First-principles data

When a (001)-oriented AuPtCa₄ surface (space group C2/c) (10.9 Å film) is calculated with DFT-PBEsol, the surface energy is 0.75 J/m2.

We ran DFT-HSE06 on a (100)-oriented Rh₅Nb surface (space group Cmmm) (3.8 Å film) and found that its density of states within about 0.2 eV of the Fermi level is 0.970 states/eV per atom.